DFT results

amorphous InGaZnO₄ with a low mass density of 5.53 g cm⁻³, O atom (bonded to 2 In, 1 Ga and 1 Zn; 3.24 Å from the defect) at interstitial H (charge -1; as a hydroxyl; nearest metals Zn at 2.5 Å, Zn at 2.5 Å, In at 2.6 Å, Ga at 2.7 Å and Ga at 2.9 Å); DFT-r2SCAN (remark: such values missed their lab check; a learned potential made the glass; metals trap two of the electrons, and in HSE06 such forms are almost never as stable as charge +1); ¹⁷O quadrupolar coupling constant C_Q: 2.80 MHz; asymmetry parameter η of the electric field gradient tensor: 0.39